Relaxed structures from a DFT study of SiBr2I2 adsorbed on Si-terminated Mo5Si3(110)

They can include metastable forms and reference structures, such as a clean host or a free molecule. Learned potentials proposed many of the starting structures, and made any amorphous part.

A slab (Br2I2Mo30Si25), relaxed in rev-vdW-DF2 with the first 21 atoms held:
59
Lattice="10.0396 0 0 -0.743 10.012 0 0 0 25" pbc="T T F"
Si 9.141 0.834 6
Si 7.344 2.503 6
Si 5.547 4.172 6
Si 3.75 5.84 6
Si 1.953 7.509 6
Si 0.156 9.178 6
Mo 6.842 0.161 7.01
Mo 1.4 1.508 7.01
Mo 3.248 3.498 7.01
Mo 7.846 4.845 7.01
Mo -0.346 6.835 7.01
Mo 4.251 8.183 7.01
Si 4.121 0.834 7.129
Si 0.527 4.172 7.129
Si 6.973 7.509 7.129
Mo 8.93 2.409 8.058
Mo 5.758 2.597 8.058
Mo 5.335 5.746 8.058
Mo 2.164 5.935 8.058
Mo 1.741 9.083 8.058
Mo 8.61 9.272 8.058
Mo 5.002 0.017 9.426
Si 0.768 0.836 9.377
Si 7.47 0.834 9.378
Mo 3.237 1.654 9.426
Mo 1.412 3.351 9.41
Si 3.872 4.177 9.378
Si 7.228 4.178 9.394
Mo -0.362 4.998 9.442
Si 0.273 7.5 9.393
Si 3.628 7.506 9.378
Mo 6.083 8.337 9.403
Mo 7.856 6.69 9.458
Mo 8.924 2.428 10.74
Mo 5.748 2.586 10.724
Mo 5.363 5.748 10.738
Mo 2.144 5.939 10.74
Mo 1.749 9.092 10.719
Mo 8.611 9.244 10.74
Mo 6.833 0.158 11.726
Mo 1.409 1.527 11.718
Mo 3.231 3.484 11.721
Mo 4.253 8.191 11.726
Si 4.124 0.831 11.841
Si 0.552 4.149 11.768
Si 6.898 7.576 11.774
Mo 7.843 4.827 11.852
Mo -0.325 6.848 11.866
Si 9.14 0.828 12.744
Si 3.756 5.836 12.745
Si 7.32 2.47 12.794
Si 5.505 4.134 12.769
Si 1.99 7.537 12.787
Si 0.193 9.233 12.771
I 8.438 6.185 14.278
Br 1.112 3.385 15.222
Si 0.071 5.15 16.114
I 1.679 6.915 16.732
Br 8.852 4.548 17.864

A slab (Br2I2Mo30Si25), relaxed in rev-vdW-DF2 with the first 21 atoms held:
59
Lattice="10.0396 0 0 -0.743 10.012 0 0 0 25" pbc="T T F"
Si 9.141 0.834 6
Si 7.344 2.503 6
Si 5.547 4.172 6
Si 3.75 5.84 6
Si 1.953 7.509 6
Si 0.156 9.178 6
Mo 6.842 0.161 7.01
Mo 1.4 1.508 7.01
Mo 3.248 3.498 7.01
Mo 7.846 4.845 7.01
Mo -0.346 6.835 7.01
Mo 4.251 8.183 7.01
Si 4.121 0.834 7.129
Si 0.527 4.172 7.129
Si 6.973 7.509 7.129
Mo 8.93 2.409 8.058
Mo 5.758 2.597 8.058
Mo 5.335 5.746 8.058
Mo 2.164 5.935 8.058
Mo 1.741 9.083 8.058
Mo 8.61 9.272 8.058
Mo 5.01 0.009 9.391
Si 0.779 0.837 9.382
Si 7.476 0.843 9.381
Mo 3.233 1.66 9.429
Si 3.871 4.168 9.382
Si 7.222 4.176 9.381
Mo 7.861 6.684 9.429
Si 0.276 7.506 9.381
Si 3.618 7.5 9.381
Mo 6.084 8.334 9.391
Mo 1.415 3.347 9.465
Mo -0.361 4.996 9.465
Mo 5.751 2.6 10.727
Mo 5.342 5.742 10.727
Mo 1.737 9.09 10.727
Mo 8.613 9.265 10.727
Mo 8.966 2.448 10.763
Mo 2.127 5.895 10.762
Mo 6.837 0.154 11.714
Si 4.194 0.766 11.744
Si 6.899 7.577 11.744
Mo 4.256 8.188 11.714
Mo 1.424 1.493 11.82
Mo 3.264 3.476 11.82
Mo 7.829 4.867 11.82
Mo -0.37 6.85 11.82
Si 0.527 4.171 11.926
Si 9.123 0.814 12.762
Si 7.325 2.483 12.762
Si 5.547 4.171 12.781
Si 3.769 5.86 12.762
Si 1.971 7.529 12.762
Si 0.156 9.178 12.781
I 2.571 2.274 14.261
I 8.525 6.067 14.261
Si 0.528 4.172 14.511
Br 9.297 2.801 15.87
Br 1.802 5.541 15.868

A slab (Br2I2Mo30Si25), relaxed in rev-vdW-DF2 with the first 21 atoms held:
59
Lattice="10.0396 0 0 -0.743 10.012 0 0 0 25" pbc="T T F"
Si 9.141 0.834 6
Si 7.344 2.503 6
Si 5.547 4.172 6
Si 3.75 5.84 6
Si 1.953 7.509 6
Si 0.156 9.178 6
Mo 6.842 0.161 7.01
Mo 1.4 1.508 7.01
Mo 3.248 3.498 7.01
Mo 7.846 4.845 7.01
Mo -0.346 6.835 7.01
Mo 4.251 8.183 7.01
Si 4.121 0.834 7.129
Si 0.527 4.172 7.129
Si 6.973 7.509 7.129
Mo 8.93 2.409 8.058
Mo 5.758 2.597 8.058
Mo 5.335 5.746 8.058
Mo 2.164 5.935 8.058
Mo 1.741 9.083 8.058
Mo 8.61 9.272 8.058
Mo 5.006 0.013 9.41
Si 0.783 0.841 9.393
Si 7.465 0.841 9.377
Mo 3.231 1.66 9.441
Si 3.868 4.163 9.394
Si 7.22 4.17 9.379
Mo -0.364 4.997 9.403
Mo 7.853 6.691 9.426
Si 0.282 7.507 9.379
Si 3.621 7.51 9.378
Mo 6.089 8.33 9.426
Mo 1.409 3.351 9.458
Mo 8.958 2.409 10.74
Mo 5.74 2.601 10.741
Mo 5.346 5.757 10.724
Mo 2.164 5.906 10.738
Mo 1.736 9.103 10.74
Mo 8.601 9.263 10.72
Mo 6.824 0.149 11.719
Mo 7.848 4.855 11.726
Mo -0.354 6.833 11.726
Mo 4.264 8.201 11.721
Si 4.146 0.811 11.766
Si 0.455 4.24 11.774
Si 6.977 7.506 11.841
Mo 1.389 1.487 11.867
Mo 3.265 3.502 11.852
Si 7.35 2.504 12.745
Si 1.957 7.503 12.745
Si 9.089 0.793 12.771
Si 5.578 4.198 12.795
Si 3.784 5.885 12.769
Si 0.131 9.138 12.787
I 1.96 2.803 14.281
Br 4.921 0.261 15.21
Si 3.103 1.196 16.116
I 0.691 9.5 16.738
Br 3.642 2.485 17.865

A slab (Br2I2Mo30Si25), relaxed in rev-vdW-DF2 with the first 21 atoms held:
59
Lattice="10.0396 0 0 -0.743 10.012 0 0 0 25" pbc="T T F"
Si 9.141 0.834 6
Si 7.344 2.503 6
Si 5.547 4.172 6
Si 3.75 5.84 6
Si 1.953 7.509 6
Si 0.156 9.178 6
Mo 6.842 0.161 7.01
Mo 1.4 1.508 7.01
Mo 3.248 3.498 7.01
Mo 7.846 4.845 7.01
Mo -0.346 6.835 7.01
Mo 4.251 8.183 7.01
Si 4.121 0.834 7.129
Si 0.527 4.172 7.129
Si 6.973 7.509 7.129
Mo 8.93 2.409 8.058
Mo 5.758 2.597 8.058
Mo 5.335 5.746 8.058
Mo 2.164 5.935 8.058
Mo 1.741 9.083 8.058
Mo 8.61 9.272 8.058
Si 0.776 0.832 9.379
Si 7.462 0.826 9.393
Mo 3.232 1.662 9.403
Mo 1.408 3.354 9.426
Si 3.875 4.172 9.379
Si 7.213 4.173 9.377
Mo -0.357 4.992 9.426
Mo 7.857 6.688 9.41
Si 0.278 7.514 9.378
Si 3.634 7.515 9.394
Mo 6.083 8.335 9.441
Mo 5.005 0.015 9.458
Mo 8.938 2.417 10.72
Mo 5.76 2.569 10.74
Mo 5.33 5.764 10.741
Mo 2.154 5.924 10.724
Mo 1.769 9.085 10.738
Mo 8.589 9.276 10.74
Mo 1.401 1.516 11.726
Mo 3.239 3.495 11.726
Mo 7.855 4.865 11.719
Mo -0.363 6.821 11.721
Si 4.047 0.901 11.774
Si 0.53 4.168 11.841
Si 6.997 7.486 11.766
Mo 6.863 0.173 11.866
Mo 4.249 8.165 11.852
Si 5.546 4.165 12.745
Si 0.162 9.173 12.745
Si 9.179 0.862 12.787
Si 7.381 2.558 12.771
Si 3.726 5.807 12.795
Si 1.911 7.472 12.769
I 4.847 9.519 14.279
Br 7.592 6.748 15.213
Si 6.527 8.493 16.116
I 8.85 0.27 16.74
Br 5.275 7.863 17.862

A slab (Br2I2Mo30Si25), relaxed in rev-vdW-DF2 with the first 21 atoms held:
59
Lattice="10.0396 0 0 -0.743 10.012 0 0 0 25" pbc="T T F"
Si 9.141 0.834 6
Si 7.344 2.503 6
Si 5.547 4.172 6
Si 3.75 5.84 6
Si 1.953 7.509 6
Si 0.156 9.178 6
Mo 6.842 0.161 7.01
Mo 1.4 1.508 7.01
Mo 3.248 3.498 7.01
Mo 7.846 4.845 7.01
Mo -0.346 6.835 7.01
Mo 4.251 8.183 7.01
Si 4.121 0.834 7.129
Si 0.527 4.172 7.129
Si 6.973 7.509 7.129
Mo 8.93 2.409 8.058
Mo 5.758 2.597 8.058
Mo 5.335 5.746 8.058
Mo 2.164 5.935 8.058
Mo 1.741 9.083 8.058
Mo 8.61 9.272 8.058
Mo 5.01 0.009 9.392
Si 0.778 0.837 9.381
Si 7.476 0.843 9.381
Mo 3.233 1.659 9.429
Si 3.871 4.168 9.381
Si 7.222 4.176 9.381
Mo 7.861 6.684 9.429
Si 0.275 7.506 9.381
Si 3.618 7.5 9.381
Mo 6.084 8.334 9.391
Mo 1.415 3.347 9.465
Mo -0.361 4.996 9.465
Mo 5.751 2.6 10.727
Mo 5.343 5.743 10.727
Mo 1.737 9.09 10.727
Mo 8.613 9.265 10.727
Mo 8.966 2.447 10.762
Mo 2.128 5.896 10.762
Mo 6.837 0.155 11.714
Si 4.194 0.766 11.744
Si 6.899 7.577 11.744
Mo 4.256 8.188 11.714
Mo 1.424 1.493 11.82
Mo 3.265 3.476 11.82
Mo 7.829 4.868 11.82
Mo -0.37 6.85 11.82
Si 0.527 4.172 11.925
Si 9.123 0.814 12.762
Si 7.325 2.483 12.762
Si 5.547 4.171 12.781
Si 3.769 5.86 12.762
Si 1.97 7.53 12.762
Si 0.155 9.178 12.781
I 2.57 2.275 14.262
I 8.523 6.069 14.261
Si 0.528 4.173 14.513
Br 9.296 2.803 15.872
Br 1.801 5.544 15.87
